Calculated properties

Boltzmann equation in r2SCAN+U gives orthorhombic U3O7F (Amm2) (remark: without scattering by spins) a ratio of the best direction's lattice thermal conductivity to the worst's at 300 K by the Boltzmann equation in r2SCAN+U of 2.76, a lattice thermal conductivity in its worst direction at 300 K by the Boltzmann equation in r2SCAN+U of 4.41 W/(m K) and a mean lattice thermal conductivity in r2SCAN+U at 300 K of 7.29 W/(m K).
r2SCAN+U predicts that rhombohedral Gd3CuO6 (R-3) (remark: the magnetic order is undecided) has a largest atomic moment of 6.83 μB, a magnetisation of 1.59 T and a lead of parallel spins over the best other order of -12 meV per magnetic atom.
r²SCAN predicts that monoclinic Na3LiGa4Si8O24 (P2) has a bulk modulus of 128 GPa.
r2SCAN+rVV10 predicts that CuInSiSe4 (I-4) has a lattice thermal conductivity in its best direction at 300 K by the Boltzmann equation in r2SCAN of 6.23 W/(m K).
r²SCAN gives triclinic Sr2La2MgZr3O12 (P1) a formation energy of -3.59 eV per atom.
G0W0 from r2SCAN (with r2SCAN's spin-orbit coupling added) gives Y2BeO4 (Pnma) a calculated least direct gap by G0W0 with spin-orbit coupling of 6.54 eV and a calculated excess of the least direct gap over the band gap by G0W0 with spin-orbit coupling of 0.00 eV.
r²SCAN gives Tm12Fe3In2 (I4/mmm) a shear modulus of 39 GPa and a Young's modulus of 96 GPa.
r²SCAN predicts that orthorhombic Mg4AuHg (Pmc21) has a density of 6.90 g/cm³, an energy above competing phases of 3 meV/atom, a cohesive energy of 2.16 eV/atom and a states at Fermi level of 0.27 per eV per atom.